DFT results

At the r2SCAN+rVV10 level, monoclinic SnTeSe4 [C2/m] shows a root-mean-square displacement of Sn along one axis at 298 K of 0.116 Å, a root-mean-square displacement of Te along one axis at 298 K of 0.121 Å and a root-mean-square displacement of Se along one axis at 298 K of 0.118 Å.
At the r2SCAN level, orthorhombic Nd3SbO7 [Cmcm] shows a root-mean-square displacement of Nd along one axis at 298 K of 0.079 Å, a root-mean-square displacement of Sb along one axis at 298 K of 0.053 Å and a root-mean-square displacement of O along one axis at 298 K of 0.086 Å.
According to r2SCAN+U, trigonal CrMnNaF6 [P321] has a root-mean-square displacement of Na along one axis at 298 K of 0.116 Å, a root-mean-square displacement of Mn along one axis at 298 K of 0.100 Å, a root-mean-square displacement of Cr along one axis at 298 K of 0.094 Å and a root-mean-square displacement of F along one axis at 298 K of 0.123 Å.
At the r2SCAN level, monoclinic RuNiSe4 [P2_1/c] shows a root-mean-square displacement of Ni along one axis at 298 K of 0.079 Å, a root-mean-square displacement of Ru along one axis at 298 K of 0.057 Å and a root-mean-square displacement of Se along one axis at 298 K of 0.066 Å.